Computed values

r2SCAN predicts that the (010) face of trimanganese silicide (space group #59) (top layer a half-occupied layer of MnSi, then 2 Mn) has a m$_{loc}$ of the uppermost Mn sites of 3.95 Bohr magnetons. r²SCAN+U gives the (100) face of double perovskite Ba$_{2}$MnMoO$_{6}$ (top layer a half-occupied layer of Ba, then O) a m$_{loc}$ of the uppermost Mn sites of 4.00 Bohr magnetons. r2SCAN gives the (100) face of LaCrS$_{3}$ (space group #62) (top layer S, then La) a m$_{loc}$ of the uppermost Cr sites of 2.76 Bohr magnetons. r2SCAN gives the (11$\bar{2}$0) face of dehydrated dioptase (copper metasilicate) (top layer 2 O, then Si) a m$_{loc}$ of the uppermost Cu sites of 0.20 Bohr magnetons. r²SCAN+U gives the (110) face of LiMnVF$_{6}$ (space group #102) (top layer F, then 2 F) a m$_{loc}$ of the uppermost Mn sites of 4.18 Bohr magnetons and a m$_{loc}$ of the uppermost V sites of 1.46 Bohr magnetons. r2SCAN predicts that the (01$\bar{1}$2) face of PdZrF$_{6}$ (space group #148) (top layer F, then 2 F) has a m$_{loc}$ of the uppermost Pd sites of 1.41 Bohr magnetons. r2SCAN gives the (111) surface of Mn23C6 (space group Fm-3m) (ending in 3 Mn over 3 Mn and 2 C) a m$_{loc}$ of the uppermost Mn sites of 3.31 Bohr magnetons. r2SCAN gives the (110) face of iron monoaluminide (space group #123) (top layer FeAl, then FeAl) a m$_{loc}$ of the uppermost Fe sites of 2.62 Bohr magnetons.